the gas-phase dissociation GeEt4 → GeEt3 + C2H5 was studied in B2GP-PLYP-D3(BJ)//ωB97X-D3(BJ) (remark: not checked against measurements), where its bond dissociation energy at 0 K equals 3.25 eV. the gas-phase dissociation PbMe → Pb + CH3 was studied in B2GP-PLYP-D3(BJ)//ωB97X-D3(BJ) (remark: not checked against measurements; an atom's spin-orbit lowering may be too small), where its bond dissociation energy at 0 K equals 1.58 eV. the gas-phase dissociation Ge(tBu)Cl3 → GeCl3 + tBu was studied in PBE0-D3(BJ)//ωB97X-D3(BJ) (remark: not checked against measurements), where its bond dissociation energy at 0 K equals 2.95 eV. the gas-phase dissociation IrH2F → IrH2 + F was studied in PBE0-D3(BJ)//ωB97X-D3(BJ) (remark: not checked against measurements), where its bond dissociation energy at 0 K equals 3.94 eV. H atom loss from gaseous SbH3 to form SbH2 was studied in CCSD(T)//ωB97X-D3(BJ) (remark: not checked against measurements), where its bond dissociation energy at 0 K equals 2.77 eV. Cl atom loss from gaseous SiOClBr to form SiOBr was studied in ωB97M-V//ωB97X-D3(BJ) (remark: not checked against measurements), where its bond dissociation energy at 0 K equals 4.27 eV. H atom loss from gaseous SiH3(SH) to form SiH2(SH) was studied in CCSD(T)//ωB97X-D3(BJ) (remark: not checked against measurements), where its bond dissociation energy at 0 K equals 3.82 eV. the gas-phase dissociation MoO2Cl2(NMe3) → MoO2Cl2 + NMe3 was studied in r²SCAN-D4//ωB97X-D3(BJ) (remark: not checked against measurements), where its bond dissociation energy at 0 K equals 0.85 eV.